At the HSE06 + SOC level, holes in Pt(SO4)2 in C2/m (remark: The holes are so heavy that they may hop rather than move in bands, which the calculation assumes) shows a Seebeck coefficient at 300 K (doping 1e+18 per cm³) of 789 μV/K, a Seebeck coefficient at 300 K (doping 1e+19 per cm³) of 591 μV/K, a Seebeck coefficient at 300 K (doping 1e+20 per cm³) of 392 μV/K and a Seebeck coefficient at 300 K (doping 1e+21 per cm³) of 189 μV/K.

According to r²SCAN + SOC, electron carriers in As1 Cu1 Li2 in P63/mmc, hexagonal (remark: The undoped crystal's own electrons and holes change the coefficient by 10 μV/K or more up to 10²⁰ per cm³ at 300 K, up to 10²⁰ at 600 K and up to 10²¹ at 900 K, and the second set's often at heavier doping and lower temperature too. Those values, of which some even have their sign reversed, hang on the overlap, and on giving electrons and holes the same relaxation time. r2SCAN can close a real gap. HSE06 gives these bands no gap) has a highest power factor over relaxation time (300 K) of 1.2 ×10¹⁰ W/(m K² s), a highest power factor over relaxation time (600 K) of 3.0 ×10¹⁰ W/(m K² s) and a highest power factor over relaxation time (900 K) of 3.6 ×10¹⁰ W/(m K² s).

According to r²SCAN + SOC, positive charge carriers (holes) in barium tetragermanate-type BaSi4O9 in P321, trigonal has a Seebeck coefficient at 900 K (doping 1e+18 per cm³) of 780 μV/K, a Seebeck coefficient at 900 K (doping 1e+19 per cm³) of 582 μV/K, a Seebeck coefficient at 900 K (doping 1e+20 per cm³) of 384 μV/K and a Seebeck coefficient at 900 K (doping 1e+21 per cm³) of 188 μV/K.

According to r²SCAN+U and HSE06, Na2Mn(SO4)2 in C2/c has an electronic permittivity of 2.44, an ionic permittivity of 5.10, a refractive index of 1.56, a birefringence of 0.015, a reflectance below the gap of 0.048 and an electronic polarisability of 12.3 Å³ per formula unit.